Simulation summary

| Crystal | Symmetry | System | Functional | Remark | Result |
|---|---|---|---|---|---|
| silylation channel of the gas-phase Al(CH₃)₂Cl + Si₂Cl₆ reaction leading to Al(SiCl₃)(CH₃)₂ + SiCl₄ | - | - | ωB97X-D3(BJ) | - | ΔS‡(298 K, 1 bar) relative to separated reactants on the singlet surface -193.3 J/(mol K); ΔE_ZPE (singlet TS minus separated reactants) 3.6 kJ mol⁻¹ |
| IGZO | P2/m | complex of an O interstitial and an O interstitial (Oᵢ–Oᵢ), with its cations ordered, net spin 1 μB at charge -1 and 0 μB at charge -2 | hybrid DFT (HSE06) | one charge is never the lowest (negative U); the pair isn't bound at some charges; from an extrapolated curve; such barriers missed their lab check, and real ones can be far lower | hole capture barrier E_b (classical, CCD, initial charge state q = -2) 0.29 eV |